DFT results

Formula & Space group & Case & Functional & Remark & Result \\
\hline
W(110)–amorphous Al2O3–W(110) junction with O added at an areal density of 6.2 nm⁻² & - & O atom (bonded to 1 Al at 1.84 Å and 3 W at 2.10 to 2.21 Å; 3.3 Å from the defect's centre; 1.3 Å outside the electrode's outer plane) at an O vacancy (1.4 Å outside the electrode's outer plane) in a stack & PBEsol ΔSCF on r²SCAN geometries & atoms' shifts narrowly missed their lab check; one small model of the interface; the stack has a lower, rebuilt form; the shift's zero is unsure by a few tenths of an eV & O 1s binding energy shift with respect to the average in defect-free amorphous Al2O3 at 3–5.5 Å from the metal -0.45 eV; initial-state term of ΔEB(O 1s) relative to the mean EB at 3–5.5 Å from the metal in defect-free amorphous Al2O3 1.07 eV; final-state (screening) contribution to the O 1s binding-energy shift with respect to the mean peak position 3–5.5 Å from the metal in amorphous Al2O3 without the defect -1.52 eV \\
amorphous indium zinc oxide with an atomic In:Zn ratio of 5:1 & - & O atom (neighbours Zn at 1.97 Å (which has 4 O), In at 2.23 Å (5 O), In at 2.27 Å (5 O), In at 2.33 Å (6 O); 2.8 Å from the defect) at interstitial H (charge -1; as H on metal; nearest metals In at 1.7 Å, In at 1.8 Å, In at 2.7 Å, Zn at 3.4 Å and Zn at 3.6 Å) & LAK ΔSCF on r²SCAN geometries & not checked against measurements; a learned potential made the glass; usually not the lowest form at this charge; without the cell's charged background, about 0.2 eV higher per unit of positive charge & O 1s binding energy relative to the average for oxygen in the defect-free film -0.43 eV \\
MgO & No. 225 & (H_i + Ga_Mg) complex, charge 0, atom: O with 1 Ga at 1.93 Å and 5 Mg at 2.14 to 2.20 Å, 1.9 Å from the defect & r²SCAN ΔSCF & such values missed their lab check & change in oxygen 1s binding energy from its perfect-crystal value 0.70 eV; initial-state O 1s binding-energy shift with respect to the pristine crystal 0.98 eV; ΔEB(O 1s) due to final-state effects (vs. the pristine host) -0.28 eV \\
non-crystalline HfO2 layer over a non-crystalline InGaZn4O7 underlayer & - & O atom (bonded to 1 H at 1.00 Å and 2 Hf at 2.07 to 2.21 Å; bonded to the added H; 2.2 Å into the amorphous HfO2 from the interface) at an O vacancy with added 2 H (charge +4; 1.8 Å into the amorphous HfO2 from the interface) in a stack & r²SCAN ΔSCF on HSE06 geometries & atoms' shifts narrowly missed their lab check; one small model of the interface; includes a wider rearrangement of the stack; the passivant doesn't stay bonded at the defect & core-level shift (CLS) of O 1s from its mean binding energy inside the pristine (defect-free) amorphous HfO2 2.38 eV \\